Simulation summary

crystal, symmetry, system, method, remark, result
Mo, Im-3m, "Cd migration by the vacancy mechanism, on Mo's site, paired with a vacancy of Mo", r²SCAN, this method missed its lab check on differences between solutes, intrinsic diffusion activation energy (equilibrium vacancies) 4.04 eV; extrinsic diffusion activation energy (fixed vacancy concentration) 0.93 eV
amorphous indium gallium oxide with an atomic In:Ga ratio of 3:1, -, "O atom (bonded to 4 In at 2.10 to 2.37 Å), quenched structure 5, no defects", HSE06 on r2SCAN geometries, such values missed their lab check; a learned potential made the glass, oxygen-17 quadrupolar coupling C_Q 2.71 MHz
O vacancy near the interface of monoclinic-phase HfO2(001) on an amorphous SiO2 layer, -, "2.2 Å into the amorphous SiO2 from interface 1, total charge 0, reaction: among the atoms of Si-Si + HCl, a step that breaks Si-Si and Cl-H and forms Hf-Cl, Hf-O, Si-Cl, Si-O and Si-H", r2SCAN+rVV10, one path at one site in one model; not checked against measurements, "formation energy of the initial state from the neutral site and gas-phase HCl -0.51 eV; EFS − E(site⁰) − E(HCl, gas) -2.73 eV"
"HfO2 (Pbcn, SG 60) with praseodymium at 6.25% of cation sites, charge neutrality being kept by oxygen vacancies at 1.56% of oxygen sites", -, "zero stress, one Hf30Pr2O63 special quasirandom structure (SQS)", r2SCAN+rVV10, not checked against measurements; 4f levels left out, theoretical band gap (counting any defect levels) 3.8 eV
CH3CO* dissociating to CH3C* + O* on Al/Cu-terminated η2-CuAl(001) (b < c < a), -, -, optB88-vdW//rev-vdW-DF2, not checked against measurements, reaction energy with each species adsorbed separately -0.53 eV
clean GaSb (110), -, "reaction AsH2C(CH3)3(g) → AsHC(CH3)3* + H* (dissociative adsorption; AsHC(CH3)3 goes to the Ga atom and H to the Sb atom) at two bonded surface atoms (bare Ga and bare Sb), 1.58 nm² supercell", r2SCAN+rVV10, this method missed its lab check on barriers, Ea (relative to the adsorbed state) 1.26 eV; apparent barrier referenced to separated reactants 0.28 eV; reverse activation barrier Ea(rev) 0.93 eV
BN, F-43m, "C on B's site next to interstitial H, charge -2, C1 but nearly Cs symmetry, local vibrational mode: the highest of 3, mainly a stretch of C-H", r²SCAN, the neighbours' giving way would lower it by roughly 1%, anharmonic fundamental frequency in the independent-mode approximation 3362 cm⁻¹; first overtone ν02 (anharmonic) 6561 cm⁻¹; anharmonic fundamental frequency with H replaced by D 2494 cm⁻¹; hydrogen-to-deuterium ratio of anharmonic vibrational wavenumbers 1.348; relative anharmonic shift from the harmonic wavenumber -4.4 %
"a-Si2N2O (NH2: 1.7 nm⁻², OH: 3.4 nm⁻², NH: 3.4 nm⁻²)", -, "recoil ejection of NH from the surface, NH recoiling as a unit along the outward normal, bound to the surface by 2 N–Si bonds, its N initially 1.94 Å below the uppermost atom, 1.18 nm² supercell at 0 K", r²SCAN, a learned potential made the glass, average N-Si bond length to the surface before the kick 1.71 Å; initial N-H bond length within the group 1.02 Å; pre-recoil total Bader charge of the fragment -1.50 e; q_Bader of the kicked N (before the kick) -1.98 e; mean partial charge from Bader analysis on the silicon attached to it before momentum transfer 3.12 e
amorphous indium zinc oxide with an atomic In:Zn ratio of 5:1, -, "O atom (neighbours In at 2.11 Å (which has 5 O), In at 2.14 Å (5 O), In at 2.20 Å (5 O); 3.22 Å from the defect) at an O vacancy (charge +2; the missing O was bonded to 3 In; nearest metals In at 2.3 Å, In at 2.5 Å, In at 3.0 Å, In at 3.6 Å and In at 3.7 Å), 1 eV line broadening, absolute energy scale set by the measured peak of ZnO", r2SCAN with a full core hole, not checked against measurements; a learned potential made the glass; includes a lasting rearrangement of the glass, O K-edge σ_abs at peak 1 of 5 0.85 Mb; oxygen K-edge photoabsorption cross section at peak 2 of 5 0.75 Mb; O K-edge NEXAFS cross section at the 3rd of 5 maxima 0.78 Mb; σ_abs at the 4th of 5 O K-edge maxima 0.70 Mb; σ_abs at the 5th of 5 O K-edge maxima 0.63 Mb
vacant oxygen site near the boundary between amorphous Al2O3 and the (-201) face of β-phase Ga2O3, -, "in the amorphous Al2O3, 3.1 Å away from interface 1", HSE06, one site in one model; shallow levels aren't counted; a lower structure may be missing, stable charge across the gap of β-Ga2O3 2 e
"the aqueous cleavage of the Zn-O bond of Zn(OH)(H2O)2-OGa(OH)2(H2O) (a cluster model of an oxide of In, Ga, Zn or Sn, such as IGZO or ITO) by oxalic acid", -, "3 further explicit waters, etchant at 1 mol/L, a path on which the metal first binds the new group", ωB97M-V/SMD//B3LYP-D4, "this method missed its lab check; includes the metal's uptake of water; the metal may hold too few waters; forms with a further bridge, which can be much lower, were left out", "electronic energy, with respect to the isolated reactants, of the second intermediate with the bond unbroken and a new group other than H2O bound to the metal centre -148.0 kJ mol⁻¹; ΔEel of the Zn–O bond-breaking transition state TS3 vs. separated reactants -124.8 kJ mol⁻¹"
"aminated monoclinic HfO2(001), with 3.8 bridging NH2 and 3.8 bridging OH per nm²", -, "surface Hf atom (bonded to 5 O and N, and to O of the adsorbate; 1.1 Å below the adsorbate-free surface's top heavy atom) beside intact adsorbed O3, coverage 0.95 per nm²", PBEsol ΔSCF on r2SCAN+rVV10 geometries, "its lab check passed, but had no case like this; the surface is metastable, as it has a lower form; at best metastable, as a reacted form is lower; a bond of the surface opens; less sure for a transition metal in a compound", ΔEB(Hf 4f7/2) relative to the substrate line -0.23 eV